| compound | symmetry | case | method | remark | result |
|---|---|---|---|---|---|
| GaP | F-43m, cubic | Ga-site Si in the core of the 90° Ga-core Shockley partial, Burgers vector 1/6⟨112⟩, line along ⟨110⟩, glide plane (111), core structure: glide set, with the double-period reconstruction, one defect per 15.4 Å of line | r2SCAN | - | nearest-neighbor distance of Si at the dislocation core, charge state +1 2.26 Å; net atomic charge of Si at the dislocation core from Löwdin population analysis, charge state +1 0.32 e; distance from the dislocation core center to the most stable site, q = +1 1.0 Å; excess Voronoi cell volume in the defect-free core at its preferred segregation site (charge state +1) 1.6 % |
| alpha-quartz SiO2 | P3221, trigonal | boron substitutional on silicon adjacent to a sulfur substitutional on oxygen, charge 0, spin 1/2, about C1 symmetry, nucleus: O with 2 Si at 1.61 Å, 3.02 Å from the atom with the most spin | HSE06 | - | l = 1 component of the spin population in the atom's PAW sphere 0.009 electrons |
| wurtzite AlN | P63mc | Ga on Al's site next to Li on Al's site, charge 0, spin 1, about Cs symmetry, nucleus: Al with 4 N at 1.87 to 1.91 Å, 4.62 Å from the atom with the most spin, mean of 2 alike | PBEsol on HSE06 geometries | the isotropic part lacks core polarization | isotropic hyperfine parameter a for ²⁷Al -9.78 MHz; axial part b of the aluminum-27 hyperfine interaction (A∥ = A_iso + 2b) 0.44 MHz |
| the gas-phase protolysis InCl3 + CH3CH(CH3)OH → In(CH3CH(CH3)O)Cl2 + HCl | - | - | collision-limit rate theory on PBE0-D3(BJ)//ωB97X-D3(BJ) | the same calculation in ωB97M-V missed its lab check on rates; no saddle was found, and the real rate may be far lower | upper-bound log₁₀[k_∞(100 °C)/(cm³ molec⁻¹ s⁻¹)] -21.5; upper-bound log₁₀[k_∞(200 °C)/(cm³ molec⁻¹ s⁻¹)] -19.2; upper-bound log₁₀[k_∞(300 °C)/(cm³ molec⁻¹ s⁻¹)] -17.8; upper-bound log₁₀[k_∞(400 °C)/(cm³ molec⁻¹ s⁻¹)] -16.8 |
| H3O⁺-mediated Mo–O bond hydrolysis in MoO2(OH)–OMoO2OH (MoO3 cluster model) in aqueous solution | - | hydrolysis reaction, 4 additional explicit waters, etchant concentration 1 mol/L | LC-ωPBE-D3(BJ)/SMD//B3LYP-D4 | this method missed its lab check; the metal has fewer neighbors than in many solids, so may react far more easily than its film; the metal may hold too few waters; ωB97M-V's barriers on metals are below measured ones; forms with a further bridge, which can be much lower, were left out | overall free-energy barrier ΔG‡ (25 °C, largest climb from the reactants or any earlier minimum) 48.2 kJ/mol; base-10 logarithm of the per-bond Eyring rate in s⁻¹ at 25 °C and an etchant concentration of 1 mol L⁻¹ 4.4 |
| clean (001) face of HfO2 in the monoclinic phase | - | reacted Si2H6 (split into H5Si2 (on Hf and O) and H (on Hf)), coverage = 0.95/nm2 | r2SCAN on r2SCAN+rVV10 geometries | the surface is metastable, as it has a lower form; other products may be lower | change in vacuum level on adsorption (after minus before) -0.21 eV |
| one F atom replacing one O atom in amorphous In-Ga-Zn oxide (In:Ga:Zn atomic ratio 5:1:3) | - | - | HISS | a learned potential made the glass; not checked against measurements; a lower hop is often missed; one hop doesn't show how mobile it is | σ(E_a) over sites, lowest single hop of F, q = +1 0.55 eV |
| monoclinic ZrO2 | - | magnesium substitutional on zirconium adjacent to a nitrogen substitutional on oxygen, charge 0, spin 1/2, on the O site with 3 Zr at a mean 2.09 Å, about C1 symmetry, nucleus: Zr with 6 O at 2.05 to 2.31 Å and 1 N at 2.26 Å, 2.26 Å from the atom with the most spin | HSE06 | the isotropic part is numerically unsure by about 3 MHz; the isotropic part lacks core polarization | isotropic component of the ⁹¹Zr hyperfine tensor 14.6 MHz |
| AlTi2N | P63/mmc, hexagonal | boron trapped by the titanium vacancy, B adjacent to 4 Al and 5 Ti, one Al_Ti antisite formed by Al vacating its own site | r2SCAN | - | lowest of the three local vibrational mode energies of B (host atoms fixed) 28 meV; B LVM energy (middle of 3 modes, fixed host) 32 meV; ħω_max of the three B modes (fixed host) 34 meV |
| reaction TaH(NH3)Cp2* → Ta(NH3)Cp2* + H* on N-terminated ε-TaN(10-11) | - | - | RPBE//rev-vdW-DF2 | this method puts whole depositions too far uphill; an adsorbate's ring lies on the surface, and has nearly left its metal | Δ_rE for separately adsorbed species -0.23 eV |
| beta-SiC | - | nitrogen substitutional on carbon adjacent to a silicon monovacancy, 3C polytype, charge -1, spin 1, about C3v symmetry, nucleus: C with 3 Si at 1.82 to 1.83 Å, with the most spin, mean of 3 alike | PBEsol on HSE06 geometries | - | ¹³C Fermi contact term a 54.4 MHz; ¹³C anisotropic hyperfine parameter b (A∥ = a + 2b) 20.5 MHz; net unpaired spin inside the atomic Voronoi polyhedron 0.484 electrons |
| H-covered InN(0001) surface | - | reaction Ga(C2H5)3(g) + H* → Ga(C2H5)2* + C2H6(g) (exchange with a surface group; the molecule's C atom bonds to the surface group's H atom, and the rest of the molecule stays on the surface) at a surface In atom, three-quarters of the surface atoms H-terminated, A = 1.30 nm² per cell | transition-state theory on r2SCAN+rVV10 | not checked against measurements | log k (base 10, s⁻¹) referenced to the adsorbed state, T = 400 °C 4.4; log k (base 10, s⁻¹) referenced to the adsorbed state, T = 550 °C 5.9; log k (base 10, s⁻¹) referenced to the adsorbed state, T = 700 °C 7.0 |
| loss of one O atom from adsorbed HCHO to the Ru(0001) surface, leaving CH2* and O*, at a C2H5 precoverage of 5.9 per nm² | - | supercell area of 1.02 nm² | harmonic transition-state theory on rev-vdW-DF2 | this method missed its lab check on clean surfaces' barriers; any barrier to entering the layer is left out | common logarithm of the reaction probability per surface collision from the gas phase at 300 °C, layer blocking not included -5.2 |
| (110) surface of molybdenum with a 2×1 superstructure of oxygen in threefold hollows at half-monolayer coverage | - | surface O atom (bonded to 3 Mo, and to Si of the adsorbate; 0.2 Å above the adsorbate-free surface's top heavy atom) beside reacted SiH2(NEt2)2 (split into C8H21N2Si (on O) and H (on Mo)), coverage = 0.55/nm2 | RPBE ΔSCF on r2SCAN+rVV10 geometries | its lab check passed, but had no case like this; other products may be lower | O 1s core-level binding energy (CLBE, Fermi-level reference, aligned to one measured peak) 531.32 eV |
| cubic InP | F-43m, cubic | tin substitutional on indium adjacent to an interstitial hydrogen atom, charge 0, C3v symmetry, local vibrational mode: the 3rd highest of 4, mostly of atoms other than the defect's H, 2-fold degenerate | HSE06 at r2SCAN's lattice | may lie within the host's longitudinal optical band | harmonic vibrational frequency (64-site supercell, single k-point) 353 cm^-1 |
| zinc-blende GaSb | F-43m | Bi on Ga's site, with the pure elements as reservoirs | rev-vdW-DF2 with HSE06 band edges | an unsure finite-size correction; not checked against measurements | defect formation energy at mid-gap 1.73 eV; q minimizing the formation energy E_f(q) at E_F = E_g/2 above the VBM 0.00 e |
| diamond cubic Si | Fd-3m, cubic | substitutional gallium atom adjacent to a substitutional indium atom, spin magnetic moments of 0 and 1 μB in charge states 0 and -1, respectively | HSE06 | such barriers missed their lab check, and real ones can be far lower | Marcus electron-capture barrier, q = 0 0.07 eV; hole capture barrier from Marcus theory (initial charge state -1) 0.22 eV |
| interstitial F in amorphous InGaZnO4 (cooled at 3 K/ps) | - | mean over sites | DD-PBE0 | a learned potential made the glass; not checked against measurements; a lower hop is often missed; one hop doesn't show how mobile it is | minimum E_a for a single F hop (q = -1) 0.99 eV |
| H-passivated Ge(001)-(2×1) | - | neutral S atom on Ge's site, 1.28 nm² supercell | RPBE//r2SCAN+rVV10 | r2SCAN+rVV10 missed its lab check; includes a rearrangement of the surface | segregation energy from the ninth to the top atomic layer, negative if favourable -1.00 eV; E_seg(9→3), inter-row site, negative = favourable -0.20 eV; ΔE(9→3) under a dimer row, negative when favorable -0.73 eV |
| gaseous Mo(EtCp)2 | - | name: bis(ethylcyclopentadienyl)molybdenum | PBE0-D3(BJ)//ωB97X-D3(BJ) | - | adiabatic electron affinity EA_ad 0.50 eV |
| amorphous indium gallium oxide with an atomic In:Ga ratio of 1:2 | - | O atom (bonded to 2 In and 2 Ga; 3.32 Å from the defect) at interstitial H (charge -1; as a hydroxyl; nearest metals Ga at 2.5 Å, Ga at 2.6 Å, In at 2.9 Å, In at 3.1 Å and Ga at 3.3 Å) | r2SCAN | such values missed their lab check; a learned potential made the glass; it may ionize in a larger cell; metals trap two of the electrons, and in HSE06 such forms are almost never as stable as charge +1 | ¹⁷O C_Q -2.22 MHz; EFG asymmetry parameter η 0.17 |
| alpha-Al2O3 | R-3c | Ag on Al's site, charge -1, spin 1/2, about C1 symmetry, nucleus: Al with 6 O at 1.82 to 2.01 Å, 2.83 Å from the atom with the most spin | DD-PBE0 on HSE06 geometries | - | quadrupole coupling constant C_Q(²⁷Al) 2.02 MHz; net unpaired spin inside the atomic Voronoi polyhedron -0.002 electrons |
| H-passivated Ge(001)-(2×1) | - | reaction GeH3SiH3(g) + H* → SiH3* + GeH4(g) (exchange with a surface group; the molecule's Si atom gives one of its own H atoms to the leaving group, and takes the surface's) at a surface Ge atom, 2.56 nm² supercell | RPBE//r2SCAN+rVV10 | not checked against measurements; a higher saddle may lie on the way; a lower path may exist | surface reaction barrier from the adsorbed reactant, E_act 2.44 eV; ΔE‡ measured from the infinitely separated reactants 2.81 eV; activation energy of the reverse reaction starting from the adsorbed products 2.71 eV; overall energy barrier including desorption (largest rise from any state to a later one) 2.81 eV |
| reaction WCl5(g) + 3/2 Si3H8(g) → WSi2(cr) + 5/2 SiCl2(g) + 6 H2(g) | - | - | CCSD(T) with measured sublimation enthalpies and rev-vdW-DF2's formation energy of the solid | - | heat of reaction at 298 K (ΔH) -2.11 eV |